First-principles data

Q: What does DFT-PBEsol give for MgNaO6TaTi (R3, No. 146)?
A: The D_calc is 5.65 g/cm3 and the decomposition energy ΔEd (compound minus competing phases) is 51 meV per atom.